a film of Ba2HfS4(110) (I4/mmm) on Ag3AsSe3(11-20) (R3c) was studied in r2SCAN+rVV10, where its work of separation per unit area equals 0.775 J m-2, its minimum interfacial distance equals 2.47 Å and its dipole-induced potential shift at the interface equals -0.130 eV.
Within r2SCAN+rVV10, a film of InGaO3(11-20) (P63/mmc) on calcium zirconate (010) (Pnma) is found to have a work of separation per unit area of 2.25 J m-2, a minimum interfacial distance of 1.98 Å and a dipole-induced potential shift at the interface of 1.90 eV.
Within r2SCAN+rVV10, Pnma Ni2Si(001) on I4/mmm K2HgO2(110) (remark: this method failed a lab check: work of separation) is found to have a work of separation per unit area of 2.05 J m-2.
Within r2SCAN+rVV10, an indium(101)/gallium oxide (010) (β-gallia type) stack (remark: this method failed a lab check: a work of adhesion's change between two substrates) is found to have an interface separation energy of 1.28 J m-2, a work of adhesion (capped at twice the metal surface energy) of 1.03 J m-2 and an equilibrium wetting angle θeq of 0 degrees.
a film of platinum(111) (Fm-3m) on iridium oxide (110) (P42/mnm), coincidence cell 3 was studied in r2SCAN+rVV10, where its work of separation per unit area equals 2.21 J m-2, its minimum interfacial distance equals 2.02 Å and its ΔΦ (Pt relative to IrO2) equals -0.198 eV.
a film of YCu5(10-10) (P6/mmm) on NaErS2(0001) (R-3m) was studied in r2SCAN+rVV10 (remark: this method failed a lab check: work of separation), where its work of separation per unit area equals 0.543 J m-2.
Pnma Sr3GeO(100) on Ia-3 Ho2O3(110) was studied in r2SCAN+rVV10, where its work of separation per unit area equals 1.05 J m-2, its minimum interfacial distance equals 2.32 Å and its dipole-induced potential shift at the interface equals 0.470 eV.
a film of MnIr(112) (P4/mmm) on manganese titanate (10-14) (R-3) was studied in r2SCAN+rVV10 (remark: this method failed a lab check: work of separation), where its work of separation per unit area equals 1.78 J m-2.